amorphous lanthanum tantalum oxide (Ta/(La+Ta) = 0.5)
functional: r²SCAN with HSE06's shift
remark: a learned potential made the glass
calculated band gap energy by the Tauc method: 5.092 eV
n (λ = 633 nm): 2.068